Computed values

According to HSE12, SmCo2B2 in No. 139 has a calculated band-gap energy of 0.00 eV. According to mTASK, neutral V_N (next to 3 Hf and 3 In) in Sc2InHf2N5 in No. 12 (simulation box of 30 atoms) has a density of electronic states g(E) within roughly 0.4 eV on either side of the Fermi level of 0.139 states/eV per atom. According to LDA, a neutral As-on-Ga antisite (site 2 of 2) in Ga2NAs in Pmc21 (32-atom cell, from the pure elements) (remark: doubtful: it includes the strain energy of another functional's geometry) has a defect formation enthalpy ΔH_f of 1.66 eV. According to GGA-PBEsol, Pt_Ni (next to 6 Cu and 6 Ni) in NiCu3Al2 in No. 156 (x_Pt = 25%) (remark: doubtful) has a highest spin magnetic moment among all atomic sites of 0.276 Bohr magnetons. According to EAM (force field), Ni6Fe4CoPt in No. 1 has an isotropic aggregate V_S of 2.346 km/s and a Debye temperature from elastic constants of 350.6 K. At the PET-OMAD-S (machine-learned potential) level, LaAuIn in No. 62 shows a polycrystalline shear modulus in the Voigt-Reuss-Hill approximation of 26.81 GPa, an E_Hill of 71.85 GPa, a ν_H of 0.340, a polycrystalline P-wave velocity of 3.305 km/s, an isotropic aggregate V_S of 1.628 km/s and a Debye temperature from elastic constants of 187.0 K. According to r²SCAN, P_Sb (next to 3 Ni, 1 Rh and 6 Ti) in Ti2RhNiSb2 in No. 160 (site fraction 1/8) (remark: doubtful: the cells may be in different spin or electronic states, so their differences needn't come from the stated change) has a density of electronic states g(E) within roughly 0.4 eV on either side of the Fermi level of 0.658 states/eV per atom. At the EV93 level, the (11-20) surface of AuCu3Sn2Bi2 in P3m1 (6.4 Å film) shows a work function Φ of 3.73 eV. At the GGA-PBEsol level, Cd4ZnSeTe4 in No. 8 shows a K_0 of 45 GPa. According to LDA (VWN), Hf_Ta in TaP in No. 109 (site fraction 1/18) has a calculated HOMO-LUMO gap of 0.000 eV. According to GGA-PBEsol, neutral V_Zr in K2Ag2ZrS4 in No. 5 (simulation box of 36 atoms) (remark: doubtful: the moment doesn't fit the electron count, so bands are partly filled on this k-mesh) has a total magnetization of the cell of 2.995 Bohr magnetons and a highest spin magnetic moment among all atomic sites of 0.381 Bohr magnetons. At the PBEsol+D3 level, a thin film exposing the (001) face of LiCaAs (thickness ≈ 8 Å, Sr substituted for the outermost Ca) shows an EA of 1.74 eV. At the GGA-PBEsol level, MgScNi (101) in No. 123 (t_film = 9.1 Å) shows a density of electronic states g(E) within roughly 0.2 eV on either side of the Fermi level of 0.795 states/eV per atom. At the LDA level, ScNi2B2C (100) in No. 139 (t_film = 6.7 Å) shows a work function Φ of 4.55 eV. According to HSE, FeCoPd2Ni5 in No. 8 has a cell volume per atom of 12.6 Å3/atom. At the r²SCAN level, MnAu2Ga in No. 225 shows an E_f of -0.23 eV/atom.